Calculations on a freestanding 1.17-nm-thick (110)-oriented thin film of Nb [Im-3m] (5 atomic layers, with 6.4 F atoms/nm² adsorbed in an ordered layer on the top face) with r2SCAN (remark: not checked against measurements) yield a [E(slab + n F) − E(slab) − (n/2) E(F2)]/n without ZPE of -4.93 eV.
Calculations on a freestanding 1.22-nm-thick (100)-oriented thin film of Al1 Pt1 [P2_13] (10 atomic layers, both faces Al/Pt-terminated and cut 0.92 Å above the next Al/Pt layer, with 4.2 F atoms/nm² adsorbed in an ordered layer on the top face) with RPBE on rescaled r2SCAN geometries (remark: not checked against measurements) yield a [E(slab + n F) − E(slab) − (n/2) E(F2)]/n without ZPE of -3.76 eV.